First-principles data

compound & symmetry & theory & result \\
\hline
Ta$_4$ZnSi (tantalum zinc silicide) & P4/mcc, #124 & DFT-r2SCAN & reflectance (450 nm) 51 %; reflectance (550 nm) 54 %; reflectance (633 nm) 54 %; reflectance (650 nm) 55 % \\
Sr6Pd2PtN & P21/c & DFT-r2SCAN & electrons per atom (filled shells, Pd 4d) 9.8; band centre from the Fermi level (filled shells, Pd 4d) -2.55 eV; electrons per atom (filled shells, Pt 5d) 9.6; band centre from the Fermi level (filled shells, Pt 5d) -2.77 eV; electrons per atom (filled shells, N 2p) 4.8; band centre from the Fermi level (filled shells, N 2p) -1.83 eV \\
Eu$_2$Pt$_3$Si$_5$ (europium platinum silicide) & Ibam, #72 & DFT-r2SCAN & states at the Fermi level 0.42 per eV per atom \\
intermetallic Sc$_2$OsTl & P4/mmm, #123 & DFT-r2SCAN & volume 19.7 Å³ per atom \\
AlHf$_4$S$_8$ (aluminum hafnium sulfide) & F$\bar{4}$3m, #216 & DFT-r2SCAN & elastic constant (C11) 118 GPa; elastic constant (C12) 51.5 GPa; elastic constant (C44) 34.8 GPa \\
Rb$_3$AlH$_6$ (rubidium aluminum hydride) & Fm$\bar{3}$m, #225 & DFT-r2SCAN & nearest neighbours (Al–H) 1.77 Å; nearest neighbours (Rb–H) 2.64 Å \\
ordered SrIn$_{3.5}$Ga$_{0.5}$ & P$\bar{4}$m2, #115 & DFT-r2SCAN & states at the Fermi level per eV per atom of its element (Sr 4d) 0.16; states at the Fermi level per eV per atom of its element (In 5s) 0.042; states at the Fermi level per eV per atom of its element (In 5p) 0.18; states at the Fermi level per eV per atom of its element (Ga 4s) 0.064; states at the Fermi level per eV per atom of its element (Ga 4p) 0.17 \\
Zr$_6$GaSb$_2$ (zirconium gallium antimonide) & P$\bar{6}$2m, #189 & DFT-r2SCAN & volume 22.0 Å³ per atom \\
Ca2Rh3PdGa4 & P-4m2 & DFT-r2SCAN & formation energy -0.77 eV per atom \\
intermetallic Sc$_2$Cu$_3$Ga$_5$ & Cmc2$_1$, #36 & DFT-r2SCAN & states at the Fermi level per eV per atom of its element (Sc 3d) 0.75; states at the Fermi level per eV per atom of its element (Cu 3d) 0.082; states at the Fermi level per eV per atom of its element (Ga 4s) 0.046; states at the Fermi level per eV per atom of its element (Ga 4p) 0.27 \\
LaMgPtAl & Cmc21 & DFT-r2SCAN & mean interband ε2 from 800 to 2500 nm 36 \\
AgMn2InS4 & I-42m & DFT-r2SCAN & bulk over shear modulus 3.69; longitudinal sound speed 4.42 km/s; transverse sound speed 1.97 km/s; mean sound speed 2.22 km/s; Debye temperature 233 K; minimum lattice thermal conductivity 0.58 W/(m K) \\
intermetallic Ca$_2$Ni$_2$Zn$_{15}$ & R$\bar{3}$m, #166 & DFT-r2SCAN & states at the Fermi level 0.30 per eV per atom \\
intermetallic V$_3$MoMn$_4$ & Pmmm, #47 & DFT-r2SCAN & formation energy -0.10 eV per atom \\
Ca6AsP2N & P21/c & DFT-r2SCAN & formation energy -1.22 eV per atom \\
β-indium(II) selenide & - & r2SCAN+rVV10 & mean Bader charge (In) 0.77 e; mean Bader charge (Se) -0.77 e \\